Calculated properties

| compound | case | functional | remark | F 1s binding energy (referenced to the vacuum level of the adsorbate-free surface, calibrated to one measured line) [eV] |
|---|---|---|---|---|
| amorphous InGaZnO4 with 6.9 OH per nm² | F atom (in C5HF6O2; bonded to C; one of 6 alike) of reacted hexafluoroacetylacetone (enol) (split into C5HF6O2 (on Ga) and H (on O)), coverage 0.86 per nm² | PBEsol ΔSCF on r2SCAN+rVV10 geometries | its lab check passed, but had no case like this; one small patch, and a learned potential made the glass; the surface is metastable, as it has a lower form; other products may be lower | 693.35 |